DFT results

At the DFT-r2SCAN level, a neutral zinc monovacancy in MnPtZn2 [No. 59] shows a change in net spin moment caused by a single vacancy of 0.15 Bohr magnetons.
At the DFT-r2SCAN level, a neutral zinc monovacancy in Zn3BeO4 [No. 121] shows a change in net spin moment caused by a single vacancy of 2 Bohr magnetons.
At the DFT-r2SCAN level, a neutral zinc monovacancy in ordered ZnSe0.2S0.8 [No. 82] shows a change in net spin moment caused by a single vacancy of 1.45 Bohr magnetons.
At the r²SCAN+rVV10 level, a neutral arsenic monovacancy in Na3AsSe3 [No. 198] shows a change in net spin moment caused by a single vacancy of 1 Bohr magnetons.
At the DFT-r2SCAN level, a neutral N vacancy in Ba3Ge2N2 [P21/m] shows a change in net spin moment caused by a single vacancy of 0.00 Bohr magnetons.
According to DFT-r2SCAN, a neutral iridium monovacancy in Pu5Ir3 [No. 140] has a change in net spin moment caused by a single vacancy of 0.08 Bohr magnetons.
At the DFT-r2SCAN level, a neutral boron monovacancy in Rb3Y(BO3)2 [No. 164] shows a change in net spin moment caused by a single vacancy of 1 Bohr magnetons.
At the DFT-r2SCAN level, a neutral nitrogen monovacancy in ordered Ga0.5Al0.5N [No. 33] shows a change in net spin moment caused by a single vacancy of 1 Bohr magnetons.
At the r²SCAN+rVV10 level, a neutral selenium monovacancy in Tb5HgSe4 [No. 87] (remark: 4f moments left out) shows a change in net spin moment caused by a single vacancy of 0.00 Bohr magnetons.
At the DFT-r2SCAN level, a neutral nitrogen monovacancy in TaW4N6 [No. 193] shows a change in net spin moment caused by a single vacancy of 0.00 Bohr magnetons.
At the DFT-r2SCAN level, a neutral iron monovacancy in Fe4Co3Si3 [No. 160] shows a change in net spin moment caused by a single vacancy of -1.96 Bohr magnetons.
At the DFT-r2SCAN level, a neutral selenium monovacancy in K2Ag2SnSe4 [No. 13] shows a change in net spin moment caused by a single vacancy of 0.00 Bohr magnetons.
According to DFT-r2SCAN, a neutral Al vacancy in zinc-blende AlAs [F-43m] has a change in net spin moment caused by a single vacancy of 2.97 Bohr magnetons.
According to DFT-r2SCAN, a neutral oxygen monovacancy in PbSb2O6-type CaSb2O6 [No. 162] has a change in net spin moment caused by a single vacancy of 0.00 Bohr magnetons.
At the DFT-r2SCAN level, a neutral barium monovacancy in BaAg5 [No. 191] shows a change in net spin moment caused by a single vacancy of 0.00 Bohr magnetons.
According to DFT-r2SCAN, a neutral oxygen monovacancy in GdGaO3 [No. 62] has a change in net spin moment caused by a single vacancy of 0.00 Bohr magnetons.
At the DFT-r2SCAN level, a neutral sulfur monovacancy in Al2TeS2 [No. 109] shows a change in net spin moment caused by a single vacancy of 0.00 Bohr magnetons.
At the DFT-r2SCAN level, a neutral Cu vacancy in Cu3AsTe4 [Pmn21] shows a change in net spin moment caused by a single vacancy of 0.00 Bohr magnetons.
According to r²SCAN+rVV10, a neutral sulfur monovacancy in Cu2CdSnTe2S2 [No. 42] has a change in net spin moment caused by a single vacancy of 0.00 Bohr magnetons.
At the DFT-r2SCAN level, a neutral oxygen monovacancy in Lu2ZrO5 [No. 15] shows a change in net spin moment caused by a single vacancy of 0.00 Bohr magnetons.
At the DFT-r2SCAN level, a neutral terbium monovacancy in Tb2Ir2Hg [No. 15] (remark: 4f moments left out) shows a change in net spin moment caused by a single vacancy of 0.00 Bohr magnetons.
At the DFT-r2SCAN level, a neutral nickel monovacancy in ZrNiIr [No. 194] shows a change in net spin moment caused by a single vacancy of 0.00 Bohr magnetons.
At the DFT-r2SCAN level, a neutral tungsten monovacancy in inverse trirutile Cr2WO6 [No. 136] shows a change in net spin moment caused by a single vacancy of 0.00 Bohr magnetons.
At the DFT-HSE06 level, a neutral oxygen monovacancy in spinel MgGa2O4 [No. 227] shows a change in net spin moment caused by a single vacancy of 0.00 Bohr magnetons.